When AgAl₃ (No. 65) is calculated with r²SCAN, the average DOS within approximately ±0.2 eV of the Fermi level is 0.336 states/eV per atom, the average Fermi velocity is 10.96 10⁵ m/s, the isotropically averaged Drude plasma energy is 9.684 eV and the ρ_0λ averaged over transport directions is 7.098 10⁻¹⁶ Ω m².